Calculations on a surface Al atom (bonded to 6 Ni and 2 Al, and to N of the adsorbate; 0.2 Å above the adsorbate-free surface's top heavy atom) beside intact adsorbed MeNH2 on bare (110) face of NiAl (θ = 1.08 nm⁻²) with r2SCAN ΔSCF on r2SCAN+rVV10 geometries (remark: its lab check passed, but had no case like this) yield an Al 2p3/2 core-level shift with respect to the substrate line of 0.31 eV, an initial-state Al 2p3/2 chemical shift referenced to the substrate signal of 0.40 eV and a final-state contribution to the Al 2p3/2 core-level shift relative to the substrate peak of -0.09 eV. Calculations on a B interstitial (B_{i}) in zinc selenide ZnSe (optimal growth conditions for doping, B at 0 eV on a chemical-potential scale where the pure element is 0) with r2SCAN with HSE06 band edges (remark: a lower state may be missing; an unsure finite-size correction; not checked against measurements) yield a formation energy at the VBM for charge state +3 of 1.21 eV. Calculations on C adatom overlayer on Ru(10-15) (surface cell area 1.35 nm²) with r2SCAN+rVV10//rev-vdW-DF2 yield an E_f per adsorbate at 0.7 nm⁻² (average, referenced to CH4(g) and H2(g)) of 1.09 eV and an E_f per adsorbate at 3.0 nm⁻² (average, referenced to CH4(g) and H2(g)) of 1.20 eV. With HSE06 ΔSCF on r2SCAN+rVV10 geometries, we obtain for a surface Zr atom (bonded to 6 O, and to O of the adsorbate; 1.6 Å below the adsorbate-free surface's top heavy atom; one of 2 alike) beside intact adsorbed hexafluoroacetylacetone (enol) on hydroxylated m-ZrO2(-111) at a bridging OH coverage of 4.5 nm⁻² (θ = 0.75 nm⁻²) (remark: its lab check passed, but had no case like this; at best metastable, as a reacted form is lower; a bond of the surface opens; less sure for a transition metal in a compound) a Zr 3d5/2 core-level shift with respect to the substrate line of -0.20 eV. With LDA on r2SCAN+rVV10 geometries, we obtain for a substrate-free HfO2 film 8 cation layers thick, cut parallel to the (100) plane of the tetragonal P42/nmc crystal (indexing cell: 3.6 × 3.6 × 5.2 Å, surface substitution: O → 2 F, count on each face: 3 per 37 Å² cell) (remark: not checked against measurements; it may have no barrier to the lower form; rough, as the bare film leaves this phase; only metastable) an oxygen-to-fluorine substitution energy of the bare film per O replaced by 2 F (reactant HF, byproduct H2O, negative if favorable) of -1.765 eV. Calculations on the reaction O-[C3H9Si]* + InMe3 → O-InMe2* + [C3H9Si]Me (InMe3 = trimethylindium) at a full inhibitor layer of (dimethylamino)trimethylsilane (bound by SiMe3(NMe2) + H* → SiC3H9* + C2H7N; 2.8 per nm²), less one molecule per cell, on amorphous SiO2 surface with an OH density of 4.1 nm⁻² (A = 1.45 nm², P = 10 Pa) with transition-state theory on HSE06-D3(BJ)//r2SCAN+rVV10 (remark: not checked against measurements; one patch of a glass that a learned potential made; the slab has a lower form; with estimated vibrations) yield a log k (base 10, k in s⁻¹) for the surface reaction from the adsorbed state at 250 °C of -9.6. With RPBE//rev-vdW-DF2, we obtain for Co(tmeda)Cl2* + AlI3* → Co(tmeda)Cl* + AlClI3* on the Al/Co-terminated CoAl(110) surface (tmeda: tetramethylethylenediamine) (remark: this method puts whole depositions too far uphill; may include the slab's own magnetism; an adsorbate has partly split) a surface reaction energy ΔE, each adsorbate in its own cell of 0.04 eV. Calculations on the reaction SiHF* → SiF* + H* on Mo(111) with optB88-vdW//rev-vdW-DF2 (remark: not checked against measurements) yield a surface reaction energy ΔE, each adsorbate in its own cell of -0.29 eV. Calculations on a Ga atom (bonded to 4 O; 3.76 Å from the defect) at an O vacancy holding one H (charge +1; as H on metal; the missing O was bonded to 2 In and 1 Zn; nearest metals In at 2.1 Å, In at 2.1 Å, Zn at 2.7 Å, Zn at 3.6 Å and Zn at 3.6 Å) in amorphous InGaZnO4 of low density (5.53 g/cm³) with LAK on r2SCAN geometries (remark: such values missed their lab check; a learned potential made the glass) yield a ⁷¹Ga quadrupole coupling C_Q (eQV_zz/h) of 19.3 MHz. Calculations on Ti(N(CH3)2)2N adsorbed on N/Ti-terminated TiN(100) with rev-vdW-DF2 yield a net QTAIM charge on the adsorbate of -0.67 e, a work function shift on adsorption at 1 adsorbate per 1.07 nm² of 0.03 eV and a largest harmonic frequency of the adsorbed species of 3022 cm-1. With r2SCAN meta-GGA, we obtain for an In atom (bonded to 6 O at 2.13 to 2.40 Å) in amorphous In-Ga-Zn oxide (In:Ga:Zn = 10:1:1) (defect-free, quenched sample 4) (remark: such values missed their lab check, which had only other elements; a learned potential made the glass) a C_Q (e²qQ/h) of ¹¹⁵In of 202 MHz and an electric-field-gradient (EFG) asymmetry η of 0.28. Calculations on an interstitial Al atom in a-SiC:H with 42% H (charge +3, Fermi level at the gap centre, ⟨lowest-energy site⟩ averaged over the simulation cells) with HSE06 on r2SCAN geometries (remark: not checked against measurements; the glass is a bond-switching model) yield a formation energy with μ_Al set to the energy of an isolated Al atom of 1.93 eV. Calculations on B on P's site in In4AsP3 [P-43m] (an ordered alloy) with G0W0@r2SCAN + r2SCAN+rVV10 relaxation energies (remark: not converged with the cell's size; not checked against measurements) yield a trap level Et − Ev (-1/-2) of 0.57 eV. With PBEsol ΔSCF on r2SCAN+rVV10 geometries, we obtain for a Cl atom (bonded to Si of the surface) of reacted SiMe2Cl2 (split into C2H6ClSi (on Si) and Cl (on Si)) on clean Si(100)-p(2×2) surface with asymmetric dimers (θ = 0.85 nm⁻²) (remark: its lab check passed, but had no case like this; other products may be lower) a Cl 2p3/2 core-electron binding energy (CEBE) from the adsorbate-free substrate's vacuum level on a scale anchored to one measured line of 204.05 eV. With r2SCAN meta-GGA, we obtain for an unsupported (111) film with a thickness of 0.62 nm, made of Cu [#225] (slab of 3 atomic layers, ordered O adlayer (9 atoms/nm²) on the top surface, 300 K, transport along [10-1], projected onto atomic spheres) (remark: magnetic here, unlike the bulk, perhaps spuriously; functionals differ widely on its moments) a ballistic conductance fraction on the O adatoms of 8.1 %, a relative contribution of atomic layer 1 from the top to the ballistic conductance of 24.3 %, a relative contribution of atomic layer 2 from the top to the ballistic conductance of 32.2 % and a relative contribution of atomic layer 3 from the top to the ballistic conductance of 35.4 %. Calculations on gaseous Zn(NHMe)⁺ (singlet, cation of: (methylamido)zinc) with ωB97X-D3(BJ) (remark: a ground state's spin is unsure; the ion is at best metastable) yield a q_Hirshfeld(Zn) of 0.85 e and a Hirshfeld charge on the methylamido ligand of 0.15 e. Calculations on an isolated He⁰–Pt⁰ atom pair (lowest state identified, atoms colliding head-on, vs. initial relative kinetic energy) with scalar-relativistic CCSD(T) (remark: not checked against measurements; lacks spin-orbit coupling, which matters here) yield a minimum approach distance at an energy of 1 eV of 1.448 Å, a minimum approach distance at an energy of 3 eV of 1.275 Å, a minimum approach distance at an energy of 10 eV of 1.076 Å, a minimum approach distance at an energy of 30 eV of 0.880 Å and a minimum approach distance at an energy of 100 eV of 0.659 Å. Calculations on c-[C(CH2CH3)(SiI3)CHCHCHCH] adsorbed on CoSi2(111) with Si termination with rev-vdW-DF2 yield an adsorption-induced change in zero-point energy of 0.01 eV, a net QTAIM charge on the adsorbate of 0.03 e, a work function shift on adsorption at 1 adsorbate per 1.49 nm² of -0.43 eV and a largest harmonic frequency of the adsorbed species of 3137 cm-1. With optB88-vdW//rev-vdW-DF2, we obtain for *SiClN(CH3)2 → *N(CH3)2 + *SiCl on the Si-terminated (110) facet of Mo3Si (remark: the same calculation in rev-vdW-DF2 missed its lab check) an intrinsic activation energy of the surface step, from the adsorbed reactant of 0.73 eV. With HSE06 hybrid DFT, we obtain for substitutional zirconium on the chlorine sublattice of an unsupported β-ZrNCl monolayer (remark: depends on the cell's size; not checked against measurements) a formation energy when neutral (from hcp Zr and Cl2 gas) of 6.31 eV. With r2SCAN ΔSCF on HSE06 geometries, we obtain for a C atom (bonded to 3 Si at 1.78 to 1.79 Å; 0.0 Å from the defect's centre; 0.2 Å into the 4H-SiC from the interface) at a C dangling bond (backed by three Si) (charge -1; 0.2 Å into the 4H-SiC from the interface) in a stack of SiO2/4H-SiC(1-100) (remark: atoms' shifts narrowly missed their lab check; one small model of the interface) an EB(C 1s) − ⟨EB⟩(C 1s inside defect-free 4H-SiC) of -2.25 eV. Calculations on the gas-phase dissociative electron attachment e⁻ + RhOI → RhI⁻ + O with r2SCAN-D4//ωB97X-D3(BJ) (remark: not checked against measurements) yield a thermodynamic energy threshold E_thr at 0 K of 2.58 eV. With rev-vdW-DF2//r2SCAN+rVV10, we obtain for the reaction O-H* + WF6 → O-WF5* + HF (first ligand exchange) on hydroxylated wurtzite ZnO(0001) surface with a bridging OH density of 5.6 nm⁻² (1.08 nm² surface cell) (remark: not checked against measurements; the polar slab has an unscreened field) an overall reaction energy, from separated reactants to separated products of -1.29 eV, an energy of reaction from isolated reactants to isolated products, at the best site identified of -1.47 eV, an energy of reaction from isolated reactants to adsorbed products, before any product desorbs of -1.98 eV and an energy needed to release the adsorbed product into the gas phase of 0.69 eV. With HSE06 hybrid DFT, we obtain for 6H-CaAlSi (crystal structure from r2SCAN) a vF (Fermi-surface average) of 6.86 ×10⁵ m/s. With rev-vdW-DF2, we obtain for the cobalt boride Co5B16 [#51] a shortest B-B interatomic distance of 1.647 Å, a minimum B-Co distance of 1.971 Å and a shortest Co-Co interatomic distance of 2.525 Å. Calculations on a P-for-C substitution (PC) in 3C-SiC with r2SCAN meta-GGA yield a Bader charge of the P atom in charge state +1 of -2.16 e. Calculations on O3 on the (111) face of fluorinated bixbyite In2O3 with 3.4 bridging F/nm² (not dissociated, surface concentration 0.56E14 cm-2) with r2SCAN+rVV10 yield a shortest adsorbate–surface O–In distance of 2.36 Å and a maximum change in O–O bond length upon adsorption of 0.048 Å. With rev-vdW-DF2//r2SCAN+rVV10, we obtain for the removal of one surface atom as TaCl(g) on Cl/c-TaN(100) (cubic phase) with 7.8 Cl atoms nm⁻² adsorbed on the originally clean surface (0.77 nm² surface cell) (remark: not checked against measurements; an upper bound; r2SCAN+rVV10's magnetism here may be an artefact; the starting surface has a lower form) a minimum removal energy over the sites sampled, any ligands coming from the surface of 8.10 eV. With r2SCAN + defect scattering theory, we obtain for a Cl interstitial (Cl_{i}) in molybdenum silicide Mo5Si3 [#140] (remark: not checked against measurements; a host atom left its site as it relaxed) an orientationally averaged specific residual resistivity (dilute limit) of 63.0 μΩ cm per at.%, a residual resistivity increase per at.% of defects along [100], dilute limit of 54.5 μΩ cm per at.% and a specific residual resistivity along the c axis (dilute limit) of 80.1 μΩ cm per at.%. Calculations on CH2N on δ-Ni2Si(100), Ni-terminated, in the b < a < c axis setting with optB88-vdW//rev-vdW-DF2 (remark: the same calculation in rev-vdW-DF2 missed its lab check) yield an E_form (ref. CH4(g), NH3(g), H2(g)) of 1.31 eV. With transition-state theory on r2SCAN+rVV10, we obtain for MoCl5 adsorbed on a full inhibitor layer of butyl(dimethylamino)dimethylsilane (bound by SiMe2(nBu)(NMe2) + H* → SiC6H15* + C2H7N; 2.7 per nm²), less one molecule per cell, on amorphous Al2O3 surface with an OH density of 7.2 nm⁻² (A = 1.11 nm², P = 10 Pa) (remark: not checked against measurements; one patch of a glass that a learned potential made; the reference layer relaxed to a lower form; the slab has a lower form; with estimated vibrations) a log10 of the equilibrium site occupancy (fraction of sites) by the intact molecule at 400 °C, neglecting reactions of -5.3. Calculations on a Ru-for-Ga substitution (RuGa) in gallium nitride GaN (total magnetic moment 3 μB for q = 0 and 4 μB for q = -1, metastable configuration at q = 0) with HISS (remark: a lower electronic state was found; the spin is unsure; such barriers missed their lab check, and real ones can be far lower) yield a classical barrier to electron trapping by the defect in charge state 0, from configuration-coordinate curves of 0.13 eV, a Marcus electron-capture barrier, q = 0 of 0.15 eV and an activation barrier for capture of a hole at charge -1, Marcus model of 1.06 eV.